compound; symmetry; system; functional; remark; result
monoclinic Sr₂Ti₃O₈ (strontium titanium oxide); #12; Sc_Ti center (site 2 of 2), 1/6 substitution; r2SCAN-L; -; "total spin magnetic moment of the cell 1 μB; largest atomic spin magnetic moment 0.171 μB"
calcite-type FeBO₃; #167; Co_Fe center, 1/8 substitution; PBEsol+SOC; doubtful: the moment doesn't fit the electron count, so bands are partly filled on this k-mesh; "total spin magnetic moment of the cell 2.821 μB; largest atomic spin magnetic moment 3.815 μB; maximum magnitude of the site-projected orbital moment 0.038 μB"